Simulation summary

Q: What does DFT (PBE) give for tetragonal Al2 In1 Li1 P4 Sr1 [P-42m]?
A: The hole mass (harmonic mean over directions) is 1.466 m_e.

Q: What does optB88-vdW give for hexagonal B4 Ir6 La1 Th1 [P6/mmm] (remark: doubtful: it includes the strain energy of another functional's geometry)?
A: The formation energy is -0.66 eV per atom.

Q: What does DFT (PBEsol) give for the (010) surface of orthorhombic InS [Pnnm] (5.3 Å film)?
A: The surface energy is 0.60 J/m².

Task: estimate the SevenNet-l3i5 (machine-learned potential) result for rhombohedral Li1 Na1 Nb1 O6 Ta1 [R3].
Answer: elastic constant C44 35.86 GPa, highest zone-centre vibration of the computed cell 886.0 cm⁻¹, energy of mixing from NaLiTa2O6 and NaLiNb2O6 in the R3 structure 1.853 meV/atom, Poisson's ratio (Hill average) 0.274, longitudinal speed of sound in a polycrystal 5.205 km/s and transverse speed of sound in a polycrystal 2.904 km/s

Q: What does DFT (PBEsol) give for cubic I4 Li1 Na3 [Pm-3m]?
A: The density is 3.879 g/cm³, the mean distance to the nearest neighbour is 3.149 Å, the lattice constant a is 6.298 Å, the mean distance from Na to its 6 nearest neighbours is 3.149 Å and the mean distance from Li to its 6 nearest neighbours is 3.149 Å.

Q: What does DFT (r2SCAN) give for the (110) surface of Fe2Ni [Cmme] (5.8 Å film) (remark: doubtful: the cell's symmetry or starting geometry may have kept it from a lower structure)?
A: The work function is 4.22 eV.

Task: estimate the DFT (PBEsol) result for a sheet of Pt2Pd2Se4Te3S (remark: doubtful).
Answer: electron affinity 3.87 eV

Task: estimate the DFT (PBEsol) result for monoclinic Ge2 Ni5 Si1 Ti4 [C2] (remark: doubtful: the cell and its end members may not have kept one structure).
Answer: energy of mixing from Ti2GeSi3 and Ti2GeNi3 in the C2 structure 38.74 meV/atom